With PBEsol, we obtain for AgCdHgGaTe$_{4}$ (I$\bar{4}$) a shear modulus (Hill average) of 15.83 GPa, a Young's modulus (Hill average) of 42.50 GPa, a highest zone-centre vibration of the computed cell of 193.2 cm⁻¹, an energy of mixing from AgCd2GaTe4 and AgHg2GaTe4 in the I-42m structure of 1.045 meV/atom, a Poisson's ratio (Hill average) of 0.343 and a longitudinal speed of sound in a polycrystal of 3.193 km/s.
With EAM (force field), we obtain for NiAu (P4/nmm) a volume of 14 Å³ per atom.
With PET-OMat-S+D3(BJ) (machine-learned potential), we obtain for BaIn2TeSe3 (C2) (-1% biaxial strain in the (100) plane) a volume of 32 Å³ per atom.
With r2SCAN, we obtain for Ca$_{2}$PtH$_{4}$ (I4/mmm) (remark: doubtful) a static dielectric constant of 22.
With MVS, we obtain for Mg$_{3}$Nb$_{2}$O$_{8}$ (C2/m) (uniaxially strained by -4.5% along [001], zero transverse strain) a calculated smallest direct gap of 5.220 eV.
With r2SCAN+D3(BJ), we obtain for Sc$_{4}$Ga$_{5}$Si$_{3}$ (Cm) a density of states within about 0.4 eV of the Fermi level of 0.500 states/eV per atom.
Calculations on BaZnTe2O7 (Ama2) (at 2.5 GPa) with HSE06 yield a calculated band gap of 3.8 eV.
Calculations on BaSr3Cl8 (Pm-3m) with r2SCAN50 yield a calculated band gap of 9.3 eV.